formula; space group; system; method; remark; density of electronic states g(E) within roughly 0.2 eV on either side of the Fermi level [states/eV per atom]
LuAlSi2; P-3m1; -; PBEsol; doubtful; 0.269
Ba2AuTlO4; P4/mmm; constrained to the Ba2AuInO4 lattice; LDA; -; 0.038
In2Ga3As4Bi; I-4m2; -; HSE06; -; 0.051
Hf3Ru2Pt; P4/mmm; -; r2SCAN; -; 0.537